Simulation summary

HfCp(NMe2)3 adsorbed on bare Ti(0001), coverage 0.84 per nm², reacted: split into HfC11H21N3 (on Ti) and 2 × H (on Ti), 2 C-H bonds opened | r2SCAN+rVV10 (remark: this method missed its lab check; the slab's magnetism is unchecked; the slab's magnetism is probably much exaggerated; other products may be lower) | ΔE_ads, reactive, from the gas phase (exothermic < 0): -5.58 eV
gaseous Cu(nacnac)(NH3)⁻, doublet, in loosely held pieces, anion of: ammine(N,N'-dimethyl-2,4-pentanediiminato)copper | ωB97X-D3(BJ) (remark: the ion is at best metastable) | Hirshfeld charge on Cu: -0.24 e | Hirshfeld spin on Cu: 0.76
HfO2 (Pca21), interstitial Cu | r2SCAN with HSE06 band edges (remark: a lower state may be missing; the carriers may be the host's own; a charge may not be stable; a further charge may be stable) | maximum stable charge state, q_max: 3 e
aqueous conversion of [YCl2(H2O)6]⁺ (dodecahedral, singlet) to [YCl2(H2O)7]⁺ (tricapped trigonal prismatic, singlet), water gained or lost referenced to the liquid | ωB97M-V/SMD//B3LYP-D4 with 12 explicit outer waters and a learned potential's vibrations (remark: not checked against measurements; unsure by about 10 kJ/mol) | standard Gibbs free energy change at 25 °C: 19.0 kJ/mol
a shorted capacitor of polar (Pca21) Hf0.5Zr0.5O2 (001) between W(111) electrodes, 8 cation planes thick, ordered alloy, bcc W strained to fit the film, abrupt single-domain model, polarization counted from cubic fluorite | PBEsol on r2SCAN+rVV10 geometries (remark: the same calculation in HSE06 missed its lab check; the electrode is strained by up to 6.7%) | electron barrier height for polarization directed away from the interface: 1.31 eV | electron Schottky barrier height with polarization pointing toward the interface: 1.89 eV | hole Schottky barrier height with polarization pointing away from the interface: 2.75 eV | hole Schottky barrier height with polarization pointing toward the interface: 2.17 eV
an isolated pair of neutral B and Cr atoms, lowest electronic state found | scalar-relativistic r2SCAN | E_HOMO at R = 0.35 Å: -3.49 eV | E_HOMO at R = 0.4 Å: -2.48 eV | E_HOMO at R = 0.45 Å: -1.75 eV | E_HOMO at R = 0.5 Å: -1.30 eV | E_HOMO at R = 0.6 Å: -2.92 eV | E_HOMO at R = 0.7 Å: -3.09 eV
a-InGaZnO (In:Ga:Zn = 1:1:2), Ga atom (bonded to 4 O; 3.82 Å from the defect) at interstitial H (charge +1; as a hydroxyl; nearest metals Zn at 2.3 Å, In at 2.5 Å, Zn at 2.6 Å, In at 2.7 Å and Zn at 3.2 Å) | r²SCAN (remark: such values missed their lab check; a learned potential made the glass) | ⁷¹Ga quadrupolar coupling constant C_Q: -18.0 MHz | η_Q: 0.88
B3-type GaN with Gd at 16.7% cation-site occupancy, fully relaxed Ga40Gd8N48 supercell, one special quasi-random structure | r2SCAN+rVV10 | average volume per cation: 24.70 Å³
perovskite compound SrTiO3, (110) film clamped to the lattice of SrIrO3, space group Cc, pseudocubic axes a ≤ b | PBEsol on r2SCAN+rVV10 geometries (remark: not checked against measurements; its symmetry isn't settled) | mean Born effective charge Z*_aa of O: -3.22 e | average Born effective charge of O along the b axis: -3.22 e | mean Z*_cc(O): -3.06 e
borosilicate glass with four B to 15 Si (modelled as Si30B8O72), reaction Si-O + H2O → Si-OH + H-O of one molecule with one Si-O bond, at one 1.63 Å bond picked for a low transition state and for a low product, with the attacked Si bonded to 4 O, and the leaving O to 1 B and 1 Si at an angle of 137° to the bond | rev-vdW-DF2 on r2SCAN+rVV10 geometries (remark: not checked against measurements; the glass is a bond-switching model) | pre-reactive complex energy relative to the separated reactants (free molecule and empty glass): -0.09 eV
bare W(110) slab, tetrakis(dimethylamido)hafnium adsorbed on a full inhibitor layer of bis(dimethylamino)dimethylsilane (bound by SiMe2(NMe2)2 → SiC4H12N* + C2H6N*; 1.3 per nm²), simulation cell cross-section 1.48 nm² | r2SCAN+rVV10 (remark: not checked against measurements) | adsorption energy for molecular (undissociated) adsorption, negative if favourable: -0.78 eV
amorphous SiO2 with 4.1 OH/nm², reaction O-H* + SiH4 → O-SiH3* + H2 (first ligand exchange), periodic surface cell, 1.45 nm² | RPBE//r2SCAN+rVV10 (remark: r2SCAN+rVV10 missed its lab check on barriers; one patch of a glass that a learned potential made) | barrier height referenced to the adsorbed state: 1.53 eV | transition-state energy relative to the separated reactants: 1.67 eV | E_a,rev (from adsorbed products): 2.21 eV | overall reaction barrier, maximum energy rise from any state to a subsequent state, including product desorption: 1.67 eV